Computed values

With WC, we obtain for Rh8Al5Ga3 in P1 (P1 order with 50% unlike pairs) (remark: doubtful: it includes the strain energy of another functional's geometry) an energy relative to the P1 order with 58% unlike pairs of -0.486 meV/atom. Calculations on Fe₂Si₈As₃P₅ in P1, no. 1 (P1 ordering, 47% unlike pairs) with DFT (r2SCAN) yield an energy relative to the P1 order with 58% unlike pairs of 4.970 meV/atom.